First-principles data

DFT-r2SCAN gives a complex of a H interstitial defect and a Zn-for-Ga substitution in CuAu-type GaInAs₂ (In and Ga in alternate (001) planes (the real alloy is mostly random), charge 0, Cs symmetry, local vibrational mode: the 3rd highest of 3, a bend or wag of H across its bond to As) a harmonic wavenumber of 412 cm-1, a harmonic wavenumber (64-site cell, one k-point) of 420 cm-1 and a harmonic wavenumber (D in place of the defect's H) of 304 cm-1.
DFT-r2SCAN gives the F atom at the Cu/Ta₂N coincidence interface with Cu(111) parallel to Ta-terminated trigonal Ta₂N(0001) (most stable site, one solute atom per 0.72 nm², matched at 13:9 surface cells, rotated by 13.9°, Ta2N strained by -1.2% and -1.2%) (remark: an idealized interface, with no sites tried inside the Ta2N) a shortest F-Ta distance from the solute of 2.02 Å, a shortest F-Cu distance from the solute of 2.48 Å, a Bader charge of the F solute of -0.80 e, a Hirshfeld magnetic moment of the F solute of 0.00 μB and a Voronoi volume of the F solute of 11.3 Å³.
HSE06 on r²SCAN geometries gives an O atom (bonded to 2 Ga and 1 Zn; 3.95 Å from the defect) at interstitial H (charge +1; as a hydroxyl; nearest metals Zn at 2.3 Å, In at 2.6 Å, Ga at 2.8 Å, Zn at 2.9 Å and Ga at 2.9 Å) in a-In–Ga–Zn–O with cation ratio In:Ga:Zn = 1:3:2 (remark: such values missed their lab check; a learned potential made the glass; includes a lasting rearrangement of the glass) a quadrupole coupling C_Q of ¹⁷O of -3.12 MHz.
transition-state theory on HSE06-D3(BJ)//r²SCAN+rVV10 predicts that the etch step (*N)SiF3 + Cl(g) → *N• + SiClF3(g) (Cl• breaking the last Si-N back bond, from the Si side; once the site has reacted with 2 HF) on β-Si₃N₄(0001) slab whose surface carries 6.0 F atoms and 6.0 NH species per nm² (1.50 nm² cell) (remark: this method missed its lab check on barriers; semilocal DFT tends to lower or remove radicals' barriers; without the halogen atom's spin-orbit coupling) has a log10 of the rate of crossing the barrier in s⁻¹ (from the gas at 1 Torr, per free site, 25 °C) of -1.0, a log10 of the rate of crossing the barrier in s⁻¹ (from the gas at 1 Torr, per free site, 250 °C) of 1.0 and a log10 of the rate of crossing the barrier in s⁻¹ (from the gas at 1 Torr, per free site, 600 °C) of 2.1.